DFT results

Within r2SCAN, tetragonal La₅Mg₃ (space group P4/mmm, #123) is found to have a volume-normalised absorption cross-section of a small spherical particle in water over 400–700 nm of 19 μm²/μm³ and a volume-normalised absorption cross-section of a small spherical particle in water over 700–1350 nm of 5.1 μm²/μm³.
Within r²SCAN+U, double perovskite NiMnSc₂O₆ is found to have an O 2p orbital occupancy per atom of 5.0 and an oxygen 2p band centre (filled states only, valence band top at zero) of -3.00 eV.
hexagonal ScMnP (space group P6̄2m, #189) was studied in r²SCAN + SOC, where its spin magnetisation equals 0.73 T.
Within r²SCAN+U+rVV10, monoclinic KLiFeBr₅ (space group C2/c, #15) is found to have a ΔE to next VB (same spin) of 0.00 eV.
Zr3Rh3Zn2 (space group P63/mcm) was studied in r2SCAN, where its 450 nm reflectance equals 59 %, its 550 nm reflectance equals 57 %, its 633 nm reflectance equals 58 % and its 650 nm reflectance equals 58 %.
Within r²SCAN+rVV10, monoclinic Rb₂AgHg₂Cl₈ (space group C2/m, #12) is found to have an energy above the convex hull of 13 meV atom⁻¹, an E_coh per atom of 2.57 eV per atom, a D_calc of 4.53 g/cm³ and an energy of formation including the spin-orbit interaction of -1.274 eV per atom.
Within r2SCAN, hexagonal Ba₃SrCa₃ (space group P6/mmm, #191) is found to have a net spin moment of 0.02 μB/atom.
tetragonal MnIr₂Pt (space group P4/mmm, #123) was studied in r2SCAN, where its Mn spin moment magnitude (with SOC) equals 3.68 Bohr magnetons.